DFT results

Q: What does r²SCAN give for the (100) MnGa3 surface in P42/mnm (9.2 Å film) (remark: doubtful)?
A: The E_surf is 1.37 J/m².

Task: estimate the r²SCAN result for a neutral Mn-on-Cr antisite in Mn2Cr3AlS8 in R-3m (28-atom cell).
Answer: net spin magnetization integrated over the cell 1 μB and largest local magnetic moment (spin contribution) 4.263 μB

Task: estimate the PET-OMAD-S (machine-learned potential) result for V3Te2 in I4/mmm (remark: doubtful: it includes the strain energy of another functional's geometry).
Answer: E_form -0.21 eV/atom

Task: estimate the PET-MAD-S 1.6 (machine-learned potential) result for neutral Pd on the Ru site in RuPt4Pd3 in I4/mmm (32-atom cell, from the pure elements).
Answer: formation enthalpy -0.50 eV